Simulation summary

Pd3CuIn2(101) slab (P4/mmm, #123), 9.2 Å film / DFT-r2SCAN / DOS within ~0.2 eV of E_F: 0.409 states/eV per atom
Ta8Nb3 (C2/m, #12) / DFT-PBEsol / Debye temperature derived from elastic moduli: 264.8 K
In2Ga2PSb3(11-20) slab (P3m1, #156), 4.3 Å film / PET-OMat-S (machine-learned potential) / E_surf: 0.32 J m⁻²
CaZnGe(11-20) slab (P63/mmc, #194), 4.2 Å film / HSE12 / E_vac − E_VBM: 3.37 eV
YOs3B2 (P6/mmm, #191), neutral Vac_Y, 36-atom cell / DFT-HSE06 / DOS within ~0.4 eV of E_F: 0.532 states/eV per atom
Cu3Zn (Pm-3m, #221) / AM05 / DOS within ~0.2 eV of E_F: 0.285 states/eV per atom / average band velocity magnitude at E_F: 10.75 10⁵ m/s
Cd3Zn3SSe5 (P3m1), neutral Se vacancy (site 3 of 5), 36-atom cell / DFT-HSE06 / calculated energy gap between occupied and unoccupied states: 1.807 eV
CaMg6ZnO8 (P4/mmm) / DFT-r2SCAN / lattice parameter along the a axis: 4.322 Å / unit-cell parameter c: 8.557 Å